DFT results

aqueous reaction between the HF$_2$⁻ anion and Ge(OH)$_3$-H that breaks the Ge–H bond, 3 further explicit waters, etchant at 1 mol/L, associative path | PBE0-D3(BJ)/SMD//B3LYP-D4 (remark: this method missed its lab check; ωB97M-V's barriers for Ge and SiGe are far above those from measured etch rates) | Gibbs free energy barrier at 25 °C (largest rise from the reactants or any preceding minimum) 109.2 kJ/mol | log10 k (Eyring, per bond, k in s⁻¹, 25 °C, 1 M etchant) -6.3
reaction Si(OH)$_3$-OAl(OH)$_2$(H$_2$O) + H2O assisted by H$_3$PO$_4$ (aqueous Si–O cleavage, Al silicate cluster model), 3 further explicit waters, etchant at 1 mol/L, an alternative to the lowest path found, associative path | LC-ωPBE-D3(BJ)/SMD//B3LYP-D4 (remark: this method missed its lab check; the metal has fewer neighbors than in many solids, so may react far more easily than its film; the metal may hold too few waters; forms with a further bridge, which can be much lower, were left out) | Gibbs free energy barrier at 25 °C (largest rise from the reactants or any preceding minimum) 77.6 kJ/mol
the aqueous cleavage of the Si-N bond of SiF3-NHSiH3 (a cluster model of silicon nitride) by F⁻, 3 further explicit waters, etchant at 1 mol/L, an alternative to the lowest path found, associative path | PBE0-D3(BJ)/SMD//B3LYP-D4 (remark: this method missed its lab check; ωB97M-V's Si-N barriers are far below those from measured etch rates) | Gibbs free energy barrier at 25 °C (largest rise from the reactants or any preceding minimum) 57.6 kJ/mol
cleavage of the Si–O bond by aqueous HF$_2$⁻ in the Si(OH)F$_2$-OSiH$_3$ cluster model of SiO$_2$, no further explicit waters, etchant at 1 mol/L, associative path | LC-ωPBE-D3(BJ)/SMD//B3LYP-D4 (remark: this method missed its lab check; with so few waters the separated reactants lie too high, so the etchant seems too reactive) | Gibbs free energy barrier at 25 °C (largest rise from the reactants or any preceding minimum) 48.9 kJ/mol | log10 k (Eyring, per bond, k in s⁻¹, 25 °C, 1 M etchant) 4.2
the aqueous cleavage of the Si-O bond of Si(CH3)3-OSiH3 (a cluster model of a low-k organosilicate) by H3PO4 with H3O⁺, 3 further explicit waters, etchant at 1 mol/L, its parts already together, direct path with no adduct | ωB97M-V/C-PCM//B3LYP-D4 (remark: this method missed its lab check) | Gibbs free energy barrier at 25 °C (largest rise from the reactants or any preceding minimum) 85.8 kJ/mol | log10 of the per-bond transition state theory rate in s⁻¹ at 25 °C with 1 M preformed etchant complex -2.2
water-induced Si–Si bond scission in the Si(OH)$_3$-SiH$_3$ cluster model of silicon in aqueous solution, 3 further explicit waters, in pure water, associative path | LC-ωPBE-D3(BJ)/SMD//B3LYP-D4 (remark: this method missed its lab check) | Gibbs free energy barrier at 25 °C (largest rise from the reactants or any preceding minimum) 112.4 kJ/mol | lg(k/s⁻¹) per bond from Eyring theory in pure H2O at 25 °C -6.9
the aqueous cleavage of the Si-Si bond of SiH2(OH)-SiH2PH2 (a cluster model of phosphorus-doped silicon) by F⁻, 3 further explicit waters, etchant at 1 mol/L, associative path | ωB97M-V/SMD//B3LYP-D4 (remark: this method missed its lab check) | Gibbs free energy barrier at 25 °C (largest rise from the reactants or any preceding minimum) 49.5 kJ/mol | log10 k (Eyring, per bond, k in s⁻¹, 25 °C, 1 M etchant) 4.1 | per-bond log_10(k$_{TST}$/L mol⁻¹ s⁻¹) at 25 °C in the dilute limit 4.1
the aqueous cleavage of the Si-N bond of Si(OH)2-NH in the ring Si(OH)2NH(SiH2NH)2 (a cluster model of silicon nitride) by OH⁻, 3 further explicit waters, etchant at 1 mol/L, an alternative to the lowest path found, associative path | ωB97M-V/C-PCM//B3LYP-D4 (remark: this method missed its lab check; ωB97M-V's Si-N barriers are far below those from measured etch rates) | Gibbs free energy barrier at 25 °C (largest rise from the reactants or any preceding minimum) 52.8 kJ/mol
the aqueous oxidation of the Ge-Si bond of Ge(SiH3)(OH)2-SiH3 (a cluster model of SiGe) by H2O2, no further explicit waters, etchant at 1 mol/L, one-step oxidation | DLPNO-CCSD(T)/CBS//B3LYP-D4 plus ωB97M-V/SMD solvation (remark: this method missed its lab check; B3LYP-D4 and ωB97M-V disagree, so the saddle may be misplaced; a lower path may exist; ωB97M-V's barriers for Ge and SiGe are far above those from measured etch rates) | Gibbs free energy barrier at 25 °C (largest rise from the reactants or any preceding minimum) 135.4 kJ/mol | log10 k (Eyring, per bond, k in s⁻¹, 25 °C, 1 M etchant) -10.9
In-N bond breaking by HF(aq) in InN modeled as an InCl$_2$(H$_2$O)-NH$_2$ cluster, 3 further explicit waters, etchant at 1 mol/L, a path on which the metal first binds the new group | PBE0-D3(BJ)/SMD//B3LYP-D4 (remark: this method missed its lab check; the metal has fewer neighbors than in many solids, so may react far more easily than its film; the metal may hold too few waters; ωB97M-V's barriers on metals are below measured ones) | Gibbs free energy barrier at 25 °C (largest rise from the reactants or any preceding minimum) 57.2 kJ/mol | log10 k (Eyring, per bond, k in s⁻¹, 25 °C, 1 M etchant) 2.8
Al-O bond breaking by HF(aq) in Al$_2$O$_3$ modeled as an AlF$_2$(H$_2$O)-OAl(OH)$_2$(H$_2$O) cluster, 3 further explicit waters, etchant at 1 mol/L, a path on which the metal first binds the new group | PBE0-D3(BJ)/SMD//B3LYP-D4 (remark: this method missed its lab check; the metal has fewer neighbors than in many solids, so may react far more easily than its film; the metal may hold too few waters; ωB97M-V's barriers on metals are below measured ones; forms with a further bridge, which can be much lower, were left out) | Gibbs free energy barrier at 25 °C (largest rise from the reactants or any preceding minimum) 36.8 kJ/mol | log10 k (Eyring, per bond, k in s⁻¹, 25 °C, 1 M etchant) 6.4
aqueous cleavage of the Si-O bond of Si(C2H5)(OH)2-OSiH3 (a cluster model of a low-k film or a silane's monolayer) by HF, 3 further explicit waters, etchant at 1 mol/L, associative path | LC-ωPBE-D3(BJ)/SMD//B3LYP-D4 (remark: this method missed its lab check) | Gibbs free energy barrier at 25 °C (largest rise from the reactants or any preceding minimum) 72.7 kJ/mol | log10 k (Eyring, per bond, k in s⁻¹, 25 °C, 1 M etchant) 0.1
hydrolysis of the Si–Ge bond in the SiGe cluster model SiH(SiH$_3$)$_2$-GeH$_3$ by H2O in aqueous solution, 3 further explicit waters, in pure water, direct path with no adduct | PBE0-D3(BJ)/SMD//B3LYP-D4 (remark: this method missed its lab check; ωB97M-V's barriers for Ge and SiGe are far above those from measured etch rates) | Gibbs free energy barrier at 25 °C (largest rise from the reactants or any preceding minimum) 134.3 kJ/mol | lg(k/s⁻¹) per bond from Eyring theory in pure H2O at 25 °C -10.7
aqueous cleavage of the Sn-O bond of Sn(OH)3-OZn(OH)(H2O)2 (a cluster model of an oxide of In, Ga, Zn or Sn, such as IGZO or ITO) by acid hydrolysis with H3O⁺, 3 further explicit waters, etchant at 1 mol/L, hydrolysis | r2SCAN-D4/SMD//B3LYP-D4 (remark: this method missed its lab check; the metal has fewer neighbors than in many solids, so may react far more easily than its film; the metal may hold too few waters; ωB97M-V's barriers on metals are below measured ones; forms with a further bridge, which can be much lower, were left out) | Gibbs free energy barrier at 25 °C (largest rise from the reactants or any preceding minimum) 76.1 kJ/mol | log10 k (Eyring, per bond, k in s⁻¹, 25 °C, 1 M etchant) -0.5
Ta–O bond-breaking reaction of the Ta$_2$O$_5$ model cluster TaO(OH)$_2$-OTaO(OH)$_2$ with HO$_2$⁻ (O–O bond retained) in water, 3 further explicit waters, etchant at 1 mol/L, an alternative to the lowest path found, a path on which the metal first binds the new group | PBE0-D3(BJ)/SMD//B3LYP-D4 (remark: this method missed its lab check; rough, as a constrained structure stands in for a saddle; the metal has fewer neighbors than in many solids, so may react far more easily than its film; the metal may hold too few waters; ωB97M-V's barriers on metals are below measured ones; forms with a further bridge, which can be much lower, were left out) | Gibbs free energy barrier at 25 °C (largest rise from the reactants or any preceding minimum) 64.4 kJ/mol
Si-O bond breaking by H$_3$PO$_4$(aq) in SiO$_2$ modeled as a SiF$_3$-OSi(OH)F$_2$ cluster, 3 further explicit waters, etchant at 1 mol/L, an alternative to the lowest path found, associative path | PBE0-D3(BJ)/SMD//B3LYP-D4 (remark: this method missed its lab check; the vibrations don't confirm a saddle) | Gibbs free energy barrier at 25 °C (largest rise from the reactants or any preceding minimum) 62.7 kJ/mol
etch reaction of Si(SiH$_3$)F$_2$-SiH$_3$ with HF + HCl (silicon cluster model, Si-Si bond breaking, aqueous), 3 further explicit waters, etchant at 1 mol/L, its parts already together, associative path | ωB97M-V/SMD//B3LYP-D4 (remark: this method missed its lab check) | Gibbs free energy barrier at 25 °C (largest rise from the reactants or any preceding minimum) 104.9 kJ/mol | log10 of the per-bond transition state theory rate in s⁻¹ at 25 °C with 1 M preformed etchant complex -5.6
Si-O bond breaking by NH$_3$(aq) in SiO$_2$ modeled as a Si(OSiH$_3$)(OH)$_2$-OSiH$_3$ cluster, 3 further explicit waters, etchant at 1 mol/L, an alternative to the lowest path found, associative path | PBE0-D3(BJ)/SMD//B3LYP-D4 (remark: this method missed its lab check) | Gibbs free energy barrier at 25 °C (largest rise from the reactants or any preceding minimum) 115.6 kJ/mol
breaking of the germanium-germanium bond in GeH(GeH$_3$)$_2$-GeH$_3$ (a molecular model of germanium) by liquid water, 3 further explicit waters, in pure water, direct path with no adduct | r2SCAN-D4/SMD//B3LYP-D4 (remark: this method missed its lab check; rough, as its top isn't a saddle; ωB97M-V's barriers for Ge and SiGe are far above those from measured etch rates) | Gibbs free energy barrier at 25 °C (largest rise from the reactants or any preceding minimum) 175.7 kJ/mol | lg(k/s⁻¹) per bond from Eyring theory in pure H2O at 25 °C -18.0
the aqueous cleavage of the Si-O bond of SiF-O at a corner of the cage Si4O6, whose other corners bear H (a cluster model of SiO2) by H3PO4, 3 further explicit waters, etchant at 1 mol/L, an alternative to the lowest path found, associative path | LC-ωPBE-D3(BJ)/SMD//B3LYP-D4 (remark: this method missed its lab check) | Gibbs free energy barrier at 25 °C (largest rise from the reactants or any preceding minimum) 36.7 kJ/mol
HF-mediated Si–N bond cleavage in the Si(NH$_2$)$_2$F-NHSiH$_3$ cluster model of SiN_x in water, 4 further explicit waters, etchant at 1 mol/L, associative path | ωB97M-V/SMD//B3LYP-D4 (remark: this method missed its lab check; probably overstates the barrier, as another protonated group would leave first; ωB97M-V's Si-N barriers are far below those from measured etch rates) | Gibbs free energy barrier at 25 °C (largest rise from the reactants or any preceding minimum) 56.0 kJ/mol | log10 k (Eyring, per bond, k in s⁻¹, 25 °C, 1 M etchant) 3.0
reaction Si(OH)$_3$-OTi(OH)$_3$ + HF + H$_3$O⁺ (aqueous Si–O cleavage, Ti silicate cluster model), 3 further explicit waters, etchant at 1 mol/L, its parts already together, an alternative to the lowest path found, associative path | LC-ωPBE-D3(BJ)/SMD//B3LYP-D4 (remark: this method missed its lab check; the metal has fewer neighbors than in many solids, so may react far more easily than its film; the metal may hold too few waters; forms with a further bridge, which can be much lower, were left out) | Gibbs free energy barrier at 25 °C (largest rise from the reactants or any preceding minimum) 46.4 kJ/mol
oxidation reaction between H$_2$O$_2$(aq) and the germanium-silicon bond of Ge(OSiH$_3$)$_2$(SiH$_3$)-SiH$_3$ (cluster representation of SiGe with its native oxide on top), 3 further explicit waters, etchant at 1 mol/L, multistep oxidation | ωB97M-V/C-PCM//B3LYP-D4 (remark: this method missed its lab check; ωB97M-V's barriers for Ge and SiGe are far above those from measured etch rates) | Gibbs free energy barrier at 25 °C (largest rise from the reactants or any preceding minimum) 99.4 kJ/mol | log10 k (Eyring, per bond, k in s⁻¹, 25 °C, 1 M etchant) -4.6
oxidation of the Si-Si bond in the silicon cluster model Si(SiH$_3$)F$_2$-SiH$_3$ by aqueous H$_2$O$_2$/HCl, 3 further explicit waters, etchant at 1 mol/L, its parts already together, multistep oxidation | PBE0-D3(BJ)/SMD//B3LYP-D4 (remark: this method missed its lab check) | Gibbs free energy barrier at 25 °C (largest rise from the reactants or any preceding minimum) 70.5 kJ/mol | log10 of the per-bond transition state theory rate in s⁻¹ at 25 °C with 1 M preformed etchant complex 0.4
aqueous cleavage of the Si-O bond of Si-OH at a corner of the cube Si8O12, whose other corners bear H (a cluster model of SiO2) by HF with H3O⁺, 3 further explicit waters, etchant at 1 mol/L, its parts already together, an alternative to the lowest path found, associative path | r2SCAN-D4/SMD//B3LYP-D4 (remark: this method missed its lab check) | Gibbs free energy barrier at 25 °C (largest rise from the reactants or any preceding minimum) 84.1 kJ/mol
aqueous cleavage of the Si-O bond of Si(CH2Cl)(OH)2-OSiH3 (a cluster model of a low-k film or a silane's monolayer) by water (helped by H3PO4), 3 further explicit waters, etchant at 1 mol/L, associative path | LC-ωPBE-D3(BJ)/SMD//B3LYP-D4 (remark: this method missed its lab check) | Gibbs free energy barrier at 25 °C (largest rise from the reactants or any preceding minimum) 88.2 kJ/mol | log10 k (Eyring, per bond, k in s⁻¹, 25 °C, 1 M etchant) -2.7
the aqueous cleavage of the Si-O bond of Si(OH)3-OB(OH)3⁻ (a cluster model of borosilicate glass) by OH⁻, 3 further explicit waters, etchant at 1 mol/L, associative path | ωB97M-V/SMD//B3LYP-D4 (remark: this method missed its lab check; continuum solvation is poor at so high a charge) | Gibbs free energy barrier at 25 °C (largest rise from the reactants or any preceding minimum) 59.9 kJ/mol | log10 k (Eyring, per bond, k in s⁻¹, 25 °C, 1 M etchant) 2.3 | per-bond log_10(k$_{TST}$/L mol⁻¹ s⁻¹) at 25 °C in the dilute limit 2.8
the aqueous cleavage of the Si-O bond of Si(OH)3-OH by acetic acid, 3 further explicit waters, etchant at 1 mol/L, an alternative to the lowest path found, associative path | ωB97M-V/C-PCM//B3LYP-D4 (remark: this method missed its lab check) | Gibbs free energy barrier at 25 °C (largest rise from the reactants or any preceding minimum) 78.3 kJ/mol
Si–O bond cleavage in SiF$_3$-OSi(OH)$_3$ (SiO$_2$ cluster model) by HF with acetic acid in aqueous solution, 3 further explicit waters, etchant at 1 mol/L, its parts already together, associative path | PBE0-D3(BJ)/SMD//B3LYP-D4 (remark: this method missed its lab check) | Gibbs free energy barrier at 25 °C (largest rise from the reactants or any preceding minimum) 27.6 kJ/mol | log10 of the per-bond transition state theory rate in s⁻¹ at 25 °C with 1 M preformed etchant complex 8.0
B(OH)$_2$–NHSiH$_3$ + H$_3$O⁺(aq) (B–N acid hydrolysis, SiBN cluster model), 3 further explicit waters, etchant at 1 mol/L, an alternative to the lowest path found, associative path | ωB97M-V/SMD//B3LYP-D4 (remark: this method missed its lab check) | Gibbs free energy barrier at 25 °C (largest rise from the reactants or any preceding minimum) 48.4 kJ/mol
aqueous cleavage of the Si-C bond of Si(OH)3-C2H5 (a cluster model of a low-k film, as made or after a plasma) by HF, 3 further explicit waters, etchant at 1 mol/L, associative path | PBE0-D3(BJ)/SMD//B3LYP-D4 (remark: this method missed its lab check) | Gibbs free energy barrier at 25 °C (largest rise from the reactants or any preceding minimum) 161.2 kJ/mol | log10 k (Eyring, per bond, k in s⁻¹, 25 °C, 1 M etchant) -15.4
aqueous reaction SiF$_3$-N(SiH$_3$)$_2$ + H$_2$PO$_4$⁻ (Si–N scission, SiN_x cluster model), 3 further explicit waters, etchant at 1 mol/L, a second alternative to the lowest path found, associative path | ωB97M-V/SMD//B3LYP-D4 (remark: this method missed its lab check; ωB97M-V's Si-N barriers are far below those from measured etch rates) | Gibbs free energy barrier at 25 °C (largest rise from the reactants or any preceding minimum) 50.5 kJ/mol